## bare Ru(0001) surface, reaction FC6H4NH2 → C6H5FN* + H* (by N-H scission), slab cell with a surface area of 1.01 nm²
r²SCAN+rVV10 results
Bader charge of the reacting Ru atom at the transition state: 0.11 e
Bader charge of the reacting N atom at the transition state: -1.11 e
Bader charge of the reacting H atom at the transition state: 0.10 e